Simulation summary

HSE run on ordered Hf0.5Zr0.5O2 (space group Pc), La-for-Hf substitution, polar orthorhombic phase, Hf and Zr in alternate (001) planes, charge 0, spin 1/2, about C1 symmetry, nucleus: O with 2 Hf at 2.13 to 2.20 Å, 1 Zr at 2.27 Å and 1 O at 2.28 Å, with the most spin (remark: a lower, rearranged state exists; the defect's images may have set the spin's place) finished: atomic p spin population ρp (PAW sphere) = 0.476 electrons
GGA-PBEsol run on diffusion of the Co vacancy along the coincidence interface of Si-terminated CoSi2(111) with bcc Ta(110), CSL-type match of 5:8 surface cells, in-plane rotation 24.7°, Ta strain 0.5% and -1.5% (remark: the same calculation in r2SCAN missed its lab check; an idealized interface) finished: defect segregation energy, E_seg, from the CoSi2 bulk to the boundary (negative for attraction) = -1.10 eV
r²SCAN run on added Pb atom in organosilicate glass (SiCOH), methyl-to-silicon ratio 2:3, total cell charge 0, mean over cells of the lowest-energy site (remark: this method missed its lab check; the glass is a bond-switching model) finished: minimum interatomic distance to Pb = 1.86 Å
r2SCAN ΔSCF on r2SCAN+rVV10 geometries run on hydroxylated MgO(111), with 13.1 bridging OH per nm², surface O atom (bonded to H and 3 Mg, and to O of the adsorbate; donating 2 H bonds to O; 0.2 Å above the adsorbate-free surface's top heavy atom) beside adsorbed atomic O, coverage 1.09 per nm² (remark: at best metastable, as a reacted form is lower; less sure, as electrons probably drifted into a level that the hole pulls down) finished: binding energy Eb of the oxygen 1s level with respect to the vacuum level of the surface without adsorbates (calibrated to one measured line) = 536.55 eV, binding energy offset of the oxygen 1s photoemission peak from the substrate's own peak = 4.32 eV, relaxation contribution to the O 1s chemical shift with respect to the substrate peak = 0.43 eV